When Ag2BeGeS4 [#82] is calculated with a photodiode's simulation (drift-diffusion, with HSE06's gap and carriers and r2SCAN's spectrum), the efficiency-bandwidth product is 0.00 GHz.
We ran a photodiode's simulation (drift-diffusion, with HSE06's gap and AMSET on r2SCAN's bands) on Hf3GeO8 [I-42m] and found that its efficiency-bandwidth product is 0.00 GHz and its quantum efficiency η at λ = 193 nm is 0.00 %.
When monoclinic Cu2SiS3 [#9] is calculated with a photodiode's simulation (drift-diffusion, with HSE06's gap and AMSET on r2SCAN's bands), the efficiency-bandwidth product is 0.00 GHz.
We ran a photodiode's simulation (drift-diffusion, with HSE06's gap and AMSET on r2SCAN's bands) on CdSiN2 [#33] and found that its efficiency-bandwidth product is 0.00 GHz and its quantum efficiency η at λ = 470 nm is 0.00 %.
We ran a photodiode's simulation (drift-diffusion, with HSE06's gap and AMSET on r2SCAN's bands) on NaGaSi2O6 [#15] and found that its efficiency-bandwidth product is 0.00 GHz and its quantum efficiency η at λ = 193 nm is 0.00 %.
We ran a photodiode's simulation (drift-diffusion, with HSE06's gap and carriers and r2SCAN+rVV10's spectrum) on Ir2S3 [Pbcn] and found that its efficiency-bandwidth product is 0.00 GHz and its quantum efficiency η at λ = 940 nm is 0.00 %.
When chalcopyrite MgSiAs2 is calculated with a photodiode's simulation (drift-diffusion, with HSE06's gap and carriers and r2SCAN's spectrum), the efficiency-bandwidth product is 0.00 GHz and the quantum efficiency η at λ = 940 nm is 0.00 %.
We ran a photodiode's simulation (drift-diffusion, with HSE06's gap and carriers and r2SCAN+rVV10's spectrum) on SrYAgS3 [#12] and found that its efficiency-bandwidth product is 0.00 GHz and its quantum efficiency η at λ = 980 nm is 0.00 %.
When Li2SiO3 [#36] is calculated with a photodiode's simulation (drift-diffusion, with HSE06's gap and AMSET on r2SCAN's bands), the efficiency-bandwidth product is 0.00 GHz and the quantum efficiency η at λ = 193 nm is 0.00 %.
When 2H-WSe2 is calculated with a photodiode's simulation (drift-diffusion, with HSE06's gap and carriers and r2SCAN+rVV10's spectrum), the efficiency-bandwidth product is 0.00 GHz.
We ran a photodiode's simulation (drift-diffusion, with HSE06's gap and AMSET on r2SCAN+U's bands) on Li3CuO3 [#136] and found that its efficiency-bandwidth product is 0.00 GHz and its quantum efficiency η at λ = 670 nm is 0.00 %.
When Mg3MoO6 [R3] is calculated with a photodiode's simulation (drift-diffusion, with HSE06's gap and carriers and r2SCAN's spectrum), the efficiency-bandwidth product is 0.00 GHz and the quantum efficiency η at λ = 850 nm is 0.00 %.
We ran a photodiode's simulation (drift-diffusion, with HSE06's gap and AMSET on r2SCAN's bands) on orthorhombic LaGaO3 [#62] and found that its efficiency-bandwidth product is 0.00 GHz and its quantum efficiency η at λ = 266 nm is 0.00 %.